[LAK on r²SCAN geometries] amorphous InGaZnO₄, In atom (neighbours O at 2.05, 2.15, 2.16, 2.21 and 2.39 Å; nearest metal Zn at 2.93 Å; 2.14 Å from the defect) at an O vacancy (charge +1; the missing O was bonded to 3 In and 1 Ga; nearest metals In at 2.0 Å, In at 2.1 Å, In at 2.4 Å, Ga at 2.4 Å and Ga at 2.9 Å) (remark: not checked against measurements; a learned potential made the glass; the isotropic part lacks core polarization; this form is never the stable one in HSE06): ¹¹⁵In isotropic hyperfine coupling constant = 298 MHz, principal value of A(¹¹⁵In) with the smallest magnitude = 270 MHz, intermediate-magnitude principal value of the ¹¹⁵In hyperfine tensor = 272 MHz, principal value of A(¹¹⁵In) with the largest magnitude = 352 MHz